SevenNet-0+D3(BJ) (machine-learned potential) predicts that Ga4Al4Te3SeS4 (space group P3m1) (-4.5% uniaxial strain along [11-20], other dimensions held) has a strain energy Es of 8.934 meV atom⁻¹ and a σ_uniaxial (tensile > 0) of -2.610 GPa.

MGGAC gives a sheet of Mo2S2SeTe (remark: doubtful) a mh* (harmonic average over directions) of 0.665 m0.

rev-vdW-DF2 predicts that Ge₂S₃ (space group Pnma, #62) has a formation energy per atom of -0.36 eV atom⁻¹.

PBEsol+DMFT predicts that IrCo₂PdGa₄ (space group C2/m, #12) (ordered variant in C2/m) has a largest paramagnetic-state d-shell local moment at long times of 0.508 μ_B, a highest instantaneous on-site magnetic moment of the d electrons of 1.443 μ_B and a quasiparticle mass enhancement 1/Z of 1.728.

GGA-PBEsol predicts that NaBaTiBiO₆ (space group F-43m, #216) (remark: doubtful) has a mh* (harmonic average over directions) of 1.297 m0.

PET-OMat-S (machine-learned potential) gives Ti₅Mn₄Co (space group P4/mmm, #123) a lowest zone-center optical phonon frequency (negative if imaginary) of 58.22 cm^-1.

r²SCAN predicts that ScAsS₂ (space group C2/c, #15) has a formation energy per atom of -1.14 eV atom⁻¹.

TM gives Sr₂BiI (space group P4/mmm, #123) a computed energy gap of 0.00 eV.

PET-OMat-S (machine-learned potential) gives Co₈NiIr (space group P3m1, #156) a G_VRH of 100.8 GPa, a VRH-averaged elastic modulus E of 254.8 GPa, an elastic stiffness constant C11 of 335.5 GPa, an elastic stiffness constant C12 of 122.9 GPa, an elastic stiffness constant C13 of 89.54 GPa and an elastic stiffness constant C33 of 341.5 GPa.

GW (G₀W₀@PBE) predicts that NaNCO (space group R3m) (+1.2% biaxial strain in the (0001) plane) has a computed minimum direct energy gap of 7.831 eV.

GGA-PBEsol gives Y₂PdCu₃Ga₄ (space group P-4m2, #115) a formation energy per atom of -0.56 eV atom⁻¹.

MACE-MPA-0 (machine-learned potential) predicts that MgIr2O6 (space group P42/mnm) has a lowest zone-center optical phonon frequency (negative if imaginary) of 81.27 cm^-1.

r2SCAN+D3(BJ) predicts that C₂₄H₁₅F₆O₈NS₈ (space group P-1, #2) has an electron effective mass of 3.72 m0.

HSE gives SrCaAu₂Ga₂ (space group P-3m1, #164) (under uniaxial strain of -1% in the [0001] direction) (remark: doubtful: the k-mesh, or the interpolation on it, may be too coarse) a near-Fermi-level density of states (DOS, window half-width ≈ 0.2 eV) of 0.399 states/eV per atom.

LDA (VWN) predicts that RhPtAgAl (space group F-43m, #216) has a near-Fermi-level density of states (DOS, window half-width ≈ 0.2 eV) of 0.664 states/eV per atom and an average electron speed at the Fermi level of 4.026 10⁵ m/s.

LDA+U gives Ta₂TiVO₈ (space group Cmmm, #65) a near-Fermi-level density of states (DOS, window half-width ≈ 0.4 eV) of 0.263 states/eV per atom, a spin polarization ratio near the Fermi energy of 49.68 % and a maximum local spin moment of 2.305 μ_B.

PET-MAD-S 1.6 (machine-learned potential) gives In4NPSb2 (space group R3m) a mean atomic volume of 27.2 A^3/atom.

DFT-LDA predicts that CoCuAl₆ (space group P-6m2, #187) (remark: doubtful) has a near-Fermi-level density of states (DOS, window half-width ≈ 0.2 eV) of 0.366 states/eV per atom.

RPA@r2SCAN gives TaNb₂SiC₄ (space group P3m1, #156) (P3m1 atomic arrangement with 20% mixed pairs) a total energy with respect to the P3m1 configuration with 40% unlike-atom pairs of -1.481 meV atom⁻¹.

PET-OMat-S (machine-learned potential) gives Ti2Ru7 (space group Fmmm) a formation energy per atom of -0.02 eV atom⁻¹.

r2SCAN+D3(BJ)-ATM+SOC predicts that C₂H₆Zn (space group P2₁/c, #14) has a computed energy gap of 4.74 eV.

RS-DDH predicts that Rb₂Na₃Br₅ (space group C2/m, #12) has a computed energy gap of 6.84 eV.

SCAN predicts that In₂ScAlO₆ (space group C2/m, #12) has an electron effective mass of 0.32 m0.

HSE06+BSE gives LiLa₂O₃H (space group Immm, #71) (remark: doubtful) a binding energy E_bind of the lowest momentum-direct exciton of 0.410 eV and an index of refraction at 589 nm (excitons included) of 2.255.